DFT results

Formula; System; Functional; Remark; d contribution to the site's PAW-sphere spin magnetisation [electrons]
rutile titanium(IV) oxide; substitutional aluminum impurity at the titanium site paired with a substitutional magnesium impurity at the titanium site, charge 0, spin 1/2, about C1 symmetry, nucleus: Ti with 6 O at 1.79 to 2.23 Å, 2.23 Å from the atom with the most spin; DFT-HSE06; a lower, rearranged state exists; -0.004